First-principles data

1. gaseous GeF3I, name: trifluoroiodogermane: r²SCAN-D4//ωB97X-D3(BJ) (remark: not checked against measurements) ionization energy (adiabatic) 10.58 eV, EA (adiabatic) 2.19 eV
2. gaseous CuCl(CNMe), name: chloro(methyl isocyanide)copper: ωB97M-V//ωB97X-D3(BJ) (remark: not checked against measurements; unsure, as CCSD(T) disagrees; the double hybrid and the other functionals disagree) ionization energy (adiabatic) 8.98 eV
3. gaseous CF2BrCF2: ωB97M-V//ωB97X-D3(BJ) (remark: not checked against measurements) ionization energy (adiabatic) 8.69 eV
4. gaseous CrO(OH), name: hydroxooxochromium: CCSD(T)//ωB97X-D3(BJ) (remark: not checked against measurements; spin-contaminated) ionization energy (adiabatic) 8.66 eV, vertical electron affinity 0.82 eV, first VDE of the corresponding monoanion 1.60 eV
5. gaseous BH(tBu), name: (tert-butyl)hydridoboron: ωB97M-V//ωB97X-D3(BJ) (remark: not checked against measurements) adiabatic ionization energy (rearranged cation) 5.67 eV
6. gaseous RuS3, name: ruthenium trisulfide: CCSD(T)//ωB97X-D3(BJ) (remark: not checked against measurements; a large triples correction) adiabatic ionization energy (rearranged cation) 8.83 eV
7. gaseous HNO3, name: nitric acid: ωB97M-V//ωB97X-D3(BJ) (remark: not checked against measurements) adiabatic ionization energy (cation is a weakly bound complex of fragments) 11.23 eV, adiabatic electron affinity EA_ad (pronounced bond stretching in the anion) 0.80 eV
8. gaseous GeOF2, name: difluorooxogermanium: B2GP-PLYP-D3(BJ)//ωB97X-D3(BJ) (remark: not checked against measurements) ionization energy (adiabatic) 11.53 eV, vertical electron affinity 1.07 eV, EA (adiabatic) 2.41 eV
9. gaseous Rh(iPr-amd)(CO), name: carbonyl(N,N'-diisopropylacetamidinato)rhodium: B2GP-PLYP-D3(BJ)//ωB97X-D3(BJ) (remark: not checked against measurements) ionization energy (adiabatic) 6.86 eV, vertical electron affinity 0.88 eV, EA (adiabatic) 1.38 eV, first VDE of the corresponding monoanion 2.13 eV
10. gaseous CrS2, name: chromium disulfide: ωB97M-V//ωB97X-D3(BJ) (remark: not checked against measurements; unsure, as CCSD(T) disagrees; spin-contaminated) adiabatic ionization energy (rearranged cation) 6.37 eV
11. gaseous Ge(O)H2, name: dihydridooxogermanium: ωB97M-V//ωB97X-D3(BJ) (remark: not checked against measurements; the ion is at best metastable) ionization energy (adiabatic) 9.73 eV
12. gaseous ReO2(OMe), name: methoxodioxorhenium: B2GP-PLYP-D3(BJ)//ωB97X-D3(BJ) (remark: not checked against measurements) ionization energy (adiabatic) 8.89 eV, vertical electron affinity 0.81 eV, EA (adiabatic) 1.48 eV, first VDE of the corresponding monoanion 2.16 eV
13. gaseous Cu(NH2)2, name: diamidocopper: B2GP-PLYP-D3(BJ)//ωB97X-D3(BJ) (remark: not checked against measurements) adiabatic ionization energy (rearranged cation) 7.05 eV
14. gaseous CrS3, name: chromium trisulfide: ωB97M-V//ωB97X-D3(BJ) (remark: not checked against measurements; unsure, as CCSD(T) disagrees; spin-contaminated) adiabatic ionization energy (rearranged cation) 7.08 eV
15. gaseous TiF, name: titanium monofluoride: r²SCAN-D4//ωB97X-D3(BJ) (remark: not checked against measurements) ionization energy (adiabatic) 7.13 eV, vertical electron affinity 0.72 eV, EA (adiabatic) 0.72 eV, first VDE of the corresponding monoanion 0.77 eV
16. gaseous AlCl(NH2)2, name: diamidochloroaluminium: PBE0-D3(BJ)//ωB97X-D3(BJ) (remark: not checked against measurements) ionization energy (adiabatic) 9.25 eV
17. gaseous (CH3)2CHNHNNC(CH3)2: ωB97M-V//ωB97X-D3(BJ) (remark: not checked against measurements) ionization energy (adiabatic) 6.03 eV
18. gaseous ZrFCl2, name: dichlorofluorozirconium: ωB97M-V//ωB97X-D3(BJ) (remark: not checked against measurements) ionization energy (adiabatic) 7.91 eV, vertical electron affinity 1.20 eV
19. gaseous AsMe2(iPr), name: isopropyldimethylarsine: r²SCAN-D4//ωB97X-D3(BJ) ionization energy (adiabatic) 7.65 eV
20. gaseous CoOI, name: iodooxocobalt: B2GP-PLYP-D3(BJ)//ωB97X-D3(BJ) (remark: not checked against measurements) adiabatic ionization energy (rearranged cation) 9.80 eV, EA (adiabatic) 2.57 eV
21. gaseous SnH(C2H4), name: (ethylene)hydridotin: ωB97M-V//ωB97X-D3(BJ) (remark: not checked against measurements) ionization energy (adiabatic) 6.56 eV
22. gaseous VI2, name: vanadium diiodide: CCSD(T)//ωB97X-D3(BJ) (remark: not checked against measurements; spin-contaminated) ionization energy (adiabatic) 8.51 eV
23. gaseous W(CO)(NO), name: carbonyl(nitrosyl)tungsten: B2GP-PLYP-D3(BJ)//ωB97X-D3(BJ) (remark: not checked against measurements; spin-contaminated; a ground state's spin is unsure) ionization energy (adiabatic) 7.48 eV
24. gaseous C5H4N (SMILES [c]1ccncc1): ωB97M-V//ωB97X-D3(BJ) (remark: not checked against measurements) ionization energy (adiabatic) 8.40 eV
25. gaseous Ga(NHMe)2, name: bis(methylamido)gallium: ωB97M-V//ωB97X-D3(BJ) (remark: not checked against measurements) ionization energy (adiabatic) 6.32 eV
26. gaseous CoO2, name: cobalt dioxide: CCSD(T)//ωB97X-D3(BJ) (remark: not checked against measurements; a ground state's spin is unsure; lacks the spin-orbit correction) adiabatic ionization energy (rearranged cation) 9.46 eV
27. gaseous MoS, name: molybdenum monosulfide: ωB97M-V//ωB97X-D3(BJ) (remark: not checked against measurements) ionization energy (adiabatic) 7.34 eV, vertical electron affinity 1.44 eV, EA (adiabatic) 1.55 eV, first VDE of the corresponding monoanion 1.61 eV
28. gaseous ZrMeCl, name: chloro(methyl)zirconium: CCSD(T)//ωB97X-D3(BJ) (remark: not checked against measurements; a ground state's spin is unsure) ionization energy (adiabatic) 6.66 eV, vertical electron affinity 1.07 eV, EA (adiabatic) 1.22 eV
29. gaseous AlCl3(C2H4), name: trichloro(ethylene)aluminium: CCSD(T)//ωB97X-D3(BJ) (remark: not checked against measurements; DFT may falsely share the charge between the ion's pieces) adiabatic ionization energy (cation is a weakly bound complex of fragments) 10.27 eV
30. gaseous IrCl3(OH), name: trichloro(hydroxo)iridium: ωB97M-V//ωB97X-D3(BJ) (remark: not checked against measurements) ionization energy (adiabatic) 9.41 eV, vertical electron affinity 4.26 eV, EA (adiabatic) 4.46 eV, first VDE of the corresponding monoanion 4.63 eV
31. gaseous Ti(vinyl)Cl2, name: dichloro(vinyl)titanium: ωB97M-V//ωB97X-D3(BJ) (remark: not checked against measurements) ionization energy (adiabatic) 8.01 eV
32. gaseous CoCp(CNMe), name: (cyclopentadienyl)(methyl isocyanide)cobalt: PBE0-D3(BJ)//ωB97X-D3(BJ) (remark: not checked against measurements) ionization energy (adiabatic) 6.08 eV, EA (adiabatic) 0.46 eV, first VDE of the corresponding monoanion 0.91 eV